First-principles data

## ordered PbGe<sub>0.5</sub>Si<sub>0.5</sub>O<sub>4</sub> in C2/m
r2SCAN+rVV10 results
E<sub>f</sub>: -1.57 eV atom⁻¹

## Hf<sub>2</sub>W<sub>3</sub>CN<sub>4</sub> in P3m1
HSE06 results
remark: doubtful: it includes the strain energy of another functional's geometry
E<sub>f</sub>: -0.67 eV atom⁻¹